Computed values

We ran HSE on WB6O12 in Pnnm, No. 58 and found that its net magnetic moment μ is 0.0 μB/atom.

When PtVB5As2P4O26 in P2, No. 3 (temperature: 300) is calculated with r²SCAN, the lattice thermal conductivity along the most conductive direction at 300 K (BTE, r2SCAN) is 14.79 W/m-K, the average lattice thermal conductivity κL at 300 K without isotope scattering (Boltzmann transport equation, r2SCAN) is 11.01 W/m-K, the four-phonon contribution to the total scattering rate of heat-carrying phonons at 300 K (BTE, r2SCAN) is 13.0 %, the mean free path above which phonons carry half of the heat at 300 K (Boltzmann transport, r²SCAN) is 26.7 nm, the lattice thermal conductivity κa at 300 K from r2SCAN BTE calculations is 14.77 W/m-K and the κph(300 K) parallel to b from the Peierls–Boltzmann equation at the r²SCAN level is 3.89 W/m-K.

When orthorhombic perovskite sodium manganese trifluoride is calculated with PBEsol, on the structure from r2SCAN+U, the optical dielectric constant ε∞ (PBEsol) is 2.62.

When the (001) facet of Ga2SeS in P2/m, No. 10 is calculated with r2SCAN+rVV10, the surface energy γ is 0.1 J m⁻².

When ZrIn2 in I4_1/amd, No. 141 is calculated with phonons alone in r2SCAN, at 300 K, the mean free path of conduction electrons at 300 K with the r2SCAN meta-GGA is 10.7 nm.

We ran Boltzmann equation in r2SCAN+U on Zn2Ni3O8 in C2/m, No. 12 and found that its coherence fraction κC/κL at 300 K (r2SCAN+U, BTE) is 1.75 %, its ratio of κph along the most conductive direction to that along the least conductive (300 K, Boltzmann equation, r²SCAN+U) is 1.75, its smallest principal value of the lattice thermal conductivity tensor at 300 K from the Boltzmann transport equation with r²SCAN+U is 12.72 W/m-K, its average phonon linewidth-to-frequency ratio at 300 K from the Boltzmann transport equation with r2SCAN+U is 1.10 % and its average lattice thermal conductivity at 300 K (r2SCAN+U) is 17.5 W/m-K.

When KTiTaO5 in Pnma, No. 62 is calculated with HSE, the net magnetic moment μ is 0.0 μB/atom.

When the (0001) facet of Sb2SeS2 in R-3m, No. 166 is calculated with r2SCAN+rVV10, the ionisation energy is 5.9 eV.

When the (110) facet of LaMnB4 in Cmmm, No. 65 is calculated with r²SCAN, the electron work function is 3.2 eV.

We ran r2SCAN, from the Fermi surface on CsHf2Zr4As4Te4 in P2/m, No. 10 and found that its mean plasma energy ħω_p is 2.70 eV.

We ran Meep, on r2SCAN on RuAl3 in I4/mmm, No. 139 and found that its image contrast of the mask's dense lines is 91.5 % and its mask ΔBF between two pitches is 7.5 nm.

When Li2CrTi9N12 in Cmmm, No. 65 is calculated with r²SCAN, the compression modulus is 256 GPa.